DFT results

crystal & space group & theory & density of states within about 0.2 eV of the Fermi energy [states/eV per atom] & ⟨v$_{F}$⟩ [10⁵ m/s] \\
\hline
B2 nickel monoaluminide & Pm$\bar{3}$m, cubic & LDA & 0.394 & 7.630 \\